DFT results

- amorphous HfO2 on amorphous SiO2, Si atom (bonded to 4 O at 1.61 to 1.67 Å; 3.8 Å from the defect's centre; 0.8 Å into the amorphous SiO2 from the interface) at interstitial O (charge +2; 1.8 Å into the amorphous HfO2 from the interface) in a stack: HSE06 ΔSCF (remark: atoms' shifts narrowly missed their lab check; one small model of the interface; includes a wider rearrangement of the stack; atoms move off their sites; the frozen core made Si's shifts 12% too large in test molecules) Si 2p binding energy shift relative to the average inside the defect-free amorphous SiO2 0.72 eV